Formula; Symmetry; Theory; Result
xenon; Fm-3m, No. 225; HSE06+D3; atomic volume 72 Å³ per atom
infinite-layer YNiO2; P4/mmm, No. 123; HISS; theoretical band-gap energy 0.0 eV